Simulation summary

At the r²SCAN+rVV10 level, NH4NaPO3F·H2O (Pc) shows a √⟨u²⟩ per Cartesian component for Na at 298 K of 0.132 Å, a √⟨u²⟩ per Cartesian component for P at 298 K of 0.106 Å, a √⟨u²⟩ per Cartesian component for O at 298 K of 0.139 Å, a √⟨u²⟩ per Cartesian component for N at 298 K of 0.138 Å, a √⟨u²⟩ per Cartesian component for H at 298 K of 0.188 Å and a √⟨u²⟩ per Cartesian component for F at 298 K of 0.153 Å.
According to r²SCAN, amorphous As41Te59 has a static relative permittivity ε_r of 22.425.
At the r²SCAN level, AuFe2Rh (#139) shows a magnitude of the Au quadrupole coupling constant of 177 MHz and a highest Au NQR frequency of 88.4 MHz.
According to r²SCAN, Mn2Ti3V (#123) has an energy above the convex hull of 62 meV atom⁻¹, a density of states at the Fermi level of 1.05 per eV per atom, a Sommerfeld parameter γ from the bare DOS at E_F of 14.82 mJ/(mol K²) and a crystallographic density D_x of 5.59 g cm⁻³.
According to HSE, KPdF6 (R-3m) has a maximum absolute local magnetic moment on Pd (atomic-sphere integration) of 0.49 μB.
According to r²SCAN+SOC, molybdenum sulfoselenide (#187) (remark: The undoped crystal's own electrons and holes change the coefficient by 10 μV/K or more up to 10¹⁸ per cm³ at 600 K and up to 10¹⁹ at 900 K, and the second set's often at heavier doping and lower temperature too. Those values hang on the gap, and on giving electrons and holes the same relaxation time. r2SCAN usually makes a gap too narrow. HSE06 gives these bands a gap of 0.97 eV) has a thermopower S (undoped, a direction, 300 K) of -383 uV/K, a thermopower S (undoped, a direction, 600 K) of -186 uV/K, a thermopower S (undoped, a direction, 900 K) of -119 uV/K, an intrinsic c-axis thermopower at 300 K of 1234 uV/K, an intrinsic c-axis thermopower at 600 K of 706 uV/K and an intrinsic c-axis thermopower at 900 K of 481 uV/K.
At the r²SCAN with HSE06 band edges level, C on O's site in beta-AgVO3 (Cm) (site 2a at 0.43 0 0.85, in equilibrium with the phases into which the crystal would decompose) shows an E_form (E_F at midgap) of 5.87 eV.
According to r²SCAN with HSE06 band edges, W_Ta in Ba2CsO10Ta3 (#123) (site 2h at 0.5 0.5 0.21) (remark: further charges may be stable) has a charge-state transition level (+/0) under the CBM of 0.37 eV.